r²SCAN-D4//ωB97X-D3(BJ) predicts that the gas-phase dissociative electron attachment e⁻ + Hf(SiH3)(OMe)3 → Hf(SiH3)(OMe)2⁻ + OCH3 (remark: not checked against measurements) has a thermodynamic threshold energy at 0 K of 4.79 eV.
CCSD(T)//ωB97X-D3(BJ) gives dissociative electron capture by LiF to give Li + F⁻ in the gas phase (remark: not checked against measurements) a thermodynamic threshold energy at 0 K of 2.56 eV.
PBE0-D3(BJ)//ωB97X-D3(BJ) predicts that the gas-phase dissociative electron attachment e⁻ + GeH3Et → GeH3⁻ + C2H5 (remark: not checked against measurements) has a thermodynamic threshold energy at 0 K of 1.48 eV.
B2GP-PLYP-D3(BJ)//ωB97X-D3(BJ) predicts that the gas-phase dissociative ionization e⁻ + TiCpMe3 → TiMe3 + Cp⁺ + 2 e⁻ (remark: not checked against measurements) has a thermodynamic threshold energy at 0 K of 12.21 eV.
ωB97M-V//ωB97X-D3(BJ) gives the gas-phase dissociative electron attachment e⁻ + C6H5F → Ph + F⁻ (parent molecule: fluorobenzene) (remark: not checked against measurements) a thermodynamic threshold energy at 0 K of 2.18 eV.
B2GP-PLYP-D3(BJ)//ωB97X-D3(BJ) gives the gas-phase dissociative electron attachment e⁻ + Cu(OH)(dmap) → Cu(OH) + dmap⁻ (dmap: 1-dimethylamino-2-propoxo) (remark: not checked against measurements) a thermodynamic threshold energy at 0 K of 1.00 eV.
B2GP-PLYP-D3(BJ)//ωB97X-D3(BJ) gives the gas-phase ion-pair formation e⁻ + Ru(dmbd) → Ru⁻ + dmbd⁺ + e⁻ (dmbd: 2,3-dimethylbutadiene) (remark: not checked against measurements; an atom's spin-orbit lowering may be too small) a thermodynamic threshold energy at 0 K of 10.27 eV.
PBE0-D3(BJ)//ωB97X-D3(BJ) gives the gas-phase dissociative electron attachment e⁻ + Co(SiH3)(CO)2 → Co(CO)2⁻ + SiH3 (remark: not checked against measurements; a ground state's spin is unsure) a thermodynamic threshold energy at 0 K of 1.04 eV.